Computed values

With HSEsol, we obtain for Ba<sub>2</sub>CdOsO<sub>6</sub> [Fm-3m, No. 225] a maximum site-projected spin moment of 1.462 μ_B.
With PBE, we obtain for Pb3Sn2S2Se3 [R3m] (-1.5% biaxial strain in the (001) plane) a computed smallest direct gap of 0.194 eV.
With PBE+D3(BJ), we obtain for ordered ScTe<sub>0.5</sub>Se<sub>0.5</sub> [P3m1, No. 156] (-0.75% [1-100] uniaxial strain) an electronic density of states near the Fermi level (within about 0.4 eV) of 0.592 states/eV per atom, an energy relative to the unstrained structure of 0.347 meV/atom and a uniaxial normal stress (compression negative) of -0.579 GPa.
With PBE, we obtain for ScGaAlN<sub>3</sub> [I4mm, No. 107] (-3% [110] uniaxial strain) an atomic volume of 10 Å^3/atom.
Calculations on Be<sub>12</sub>V [I4/mmm, No. 139] with PBE (remark: doubtful: it includes the strain energy of another functional's geometry) yield a formation energy per atom of -0.1 eV atom⁻¹.
Calculations on Pb<sub>2</sub>ZrNbO<sub>6</sub> [R3m, No. 160] with TPSS (remark: doubtful: it includes the strain energy of another functional's geometry) yield an E − E(Fm-3m) of -9.60 meV/atom.
Calculations on ordered Si<sub>0.5</sub>Ge<sub>0.5</sub> [R-3m, No. 166] (+1% [0001] uniaxial strain) with LDA (remark: doubtful: the gap is so narrow that the bands may be inverted) yield a direction-averaged hole mass m<sub>h</sub> (harmonic mean) of 0.146 m₀.
Calculations on ordered GeS<sub>0.25</sub>Se<sub>0.625</sub>Te<sub>0.125</sub> [Pm, No. 6] (uniaxial ε_[100] = +2%, ε<sub>⊥</sub> = 0) with rev-vdW-DF2 yield an average nearest-neighbor distance of 2.552 Å, a shortest Te nearest-neighbour distance of 2.758 Å and a longest center-to-vertex distance in the Te coordination polyhedron of 2.791 Å.